compound, symmetry, functional, result
orthorhombic Rb2Pu2O7, Imma, r2SCAN+U, theoretical bandgap energy 0.60 eV
cubic CaEuAuBi, F-43m, HSE06, "theoretical smallest direct band-gap energy E_g,dir 0.25 eV"